Simulation summary

When an N vacancy with added H near the interface of Si3N4 on the polar faces of Al0.25Ga0.75N (1.4 Å into the Al0.25Ga0.75N from interface 1, the metal face, (0001), of Al0.25Ga0.75N against Si3N4) is calculated with TASK (remark: one site in one model; one charge is only metastable; the passivant doesn't stay bonded at the defect; its depth differs with its charge; the same calculation in HSE06 missed its lab check), the ε(+4/+2) − E_VBM, Al0.25Ga0.75N is -0.21 eV.
We ran TASK on an O vacancy with 2 N in place of 2 O beside it near the interface of Al2O3 on Al0.25Ga0.75N(0001) (0.8 Å into the amorphous Al2O3 from interface 1, the Ga face, (0001), of Al0.25Ga0.75N against Al2O3) (remark: one site in one model; a metastable level in HSE06; the same calculation in HSE06 missed its lab check) and found that its ε(0/-1) − E_VBM, Al0.25Ga0.75N is 3.21 eV and its ε(-1/-2) − E_VBM, Al0.25Ga0.75N is 3.05 eV.
When an O vacancy near the interface of SiO2 on the polar faces of Al0.25Ga0.75N (1.0 Å into the amorphous SiO2 from interface 1, the metal face, (0001), of Al0.25Ga0.75N against SiO2, at a site bonded to 1 Al + 1 Si) is calculated with TASK (remark: one site in one model; includes a wider rearrangement of the stack; the same calculation in HSE06 missed its lab check), the ε(+2/0) − E_VBM, Al0.25Ga0.75N is 1.87 eV.